Simulation summary

* HfTaAl₆ in P4/mmm, tetragonal, interstitial H atom: DFT (r2SCAN) E_bind (single H interstitial) -0.37 eV, partial atomic volume of a single added H atom 1.7 Å³, change in total magnetic moment of the cell on adding one H atom 0.00 μ_B